Computed values

Within PET-OMAD-S (machine-learned potential), a neutral Pd vacancy (next to 4 In and 8 Pd) in Pd5AuIn2 in I4/mmm (32-atom cell, from the pure elements) is found to have a defect formation energy of 1.39 eV.